Simulation summary

Crystal	Space group	Case	Functional	Remark	Defect formation energy [eV]
Zr2TiC3	I4/mmm	neutral Ti vacancy, 30-atom cell, from the pure elements	HSE	doubtful: it includes the strain energy of another functional's geometry	9.7
Sr₂HgGe	Fm3̄m	neutral argon interstitial, 32 atoms per supercell, pure elements as reference	PET-MAD-S 1.6 (machine-learned potential)	doubtful	3.5
Sc₃Pt₂Sn₃	P31m	neutral native scandium interstitial, 24 atoms per supercell, pure elements as reference	BEEF-vdW	doubtful: it includes the strain energy of another functional's geometry	1.5
W₂CoPt₄Cu	P4/mmm	neutral antisite tungsten on the copper sublattice, 32 atoms per supercell, pure elements as reference	PET-OMat-S (machine-learned potential)	-	-1.6